Simulation summary

B1 CaO, Pt substituting for Ca, 1/16 substitution by GGA-PBEsol → net spin moment of the cell 2 μB, largest spin moment on one atom 1.203 μB
Sc₃TaCo₄ intermetallic (space group P4/mmm) by PBEsol+DMFT → largest lasting moment of a d shell in the paramagnet 0.367 μB, largest instantaneous moment of a d shell 1.465 μB
chromium arsenide Cr₂As (space group P4/nmm), (001) surface, t_film = 6.2 Å by r2SCAN meta-GGA → surface energy 0.93 J/m2
wolframite-type InNbO₄, Ag substituting for Nb, 1/4 substitution by DD-r2SCANH → calculated gap between filled and empty levels 2.634 eV